| Crystal | Space group | System | Theory | Remark | Result |
|---|---|---|---|---|---|
| B11 TiAg | - | -0.8% uniaxial strain along [110] | HLE17 | doubtful | mean Fermi velocity 2.554 10⁵ m/s |
| Mg4Sc2N | I4/mmm | - | PET-OMat-S (machine-learned potential) | - | volume 21.2 Å³/atom |
| LuMg2La | Fm-3m | - | v2-sregTM | - | density of states within about 0.2 eV of the Fermi level 1.036 states/eV per atom; mean Fermi velocity 3.215 10⁵ m/s |
| Cu<sub>3</sub>AsTe<sub>4</sub> | I-42m | +4.5% shear strain between [110] and [001] | PET-OMat-S (machine-learned potential) | - | energy relative to the unstrained cell 3.494 meV/atom; shear stress 0.896 GPa |
| NbRh<sub>2</sub> | I4/mmm | - | TM | - | volume 15.0 Å³/atom |
| Cd<sub>6</sub>S<sub>4</sub>SeTe | P3m1 | - | DFT-r2SCAN | - | mean electron effective mass 0.12 m_e |
| Hf<sub>3</sub>FeRh<sub>2</sub> | P4/mmm | +2.4% biaxial strain in the (001) plane | DFT-r2SCAN | - | net magnetic moment 0.15 μB/atom |
| Ga3Al5N7As | P3m1 | - | PET-OMat-S (machine-learned potential) | without LO-TO splitting | highest zone-center phonon frequency 789 cm-1 |
| hexagonal CrSi<sub>2</sub> | - | -2% uniaxial strain along [11-20] | DFT-PBEsol | - | energy relative to the unstrained cell 6.190 meV/atom; uniaxial stress, positive in tension -8.627 GPa |
| VNi | P4/mmm | - | DFT (LDA) | - | density of states within about 0.2 eV of the Fermi level 0.938 states/eV per atom; mean Fermi velocity 3.647 10⁵ m/s |
| MgMnIr<sub>2</sub> | R-3m | - | AM05 | - | density of states within about 0.4 eV of the Fermi level 0.598 states/eV per atom; largest spin moment on one atom 3.113 μB |
| InB<sub>3</sub>N<sub>4</sub> | Amm2 | - | TPSS | - | volume 10.0 Å³/atom |
| L10 AuAg | - | - | PBEsol+SOC | - | density of states within about 0.2 eV of the Fermi level 0.294 states/eV per atom; mean Fermi velocity 11.54 10⁵ m/s |
| Nb<sub>2</sub>Mn<sub>4</sub>GeSi | P4/mmm | - | PBEsol+SOC | - | net magnetic moment 0.15 μB/atom |
| Li2MgSnS4 | I-4 | - | DFT-PBEsol | - | volume 22.1 Å³/atom |
| Ti<sub>5</sub>Ir | P4/mmm | - | DFT-PBEsol | - | bulk modulus 142 GPa |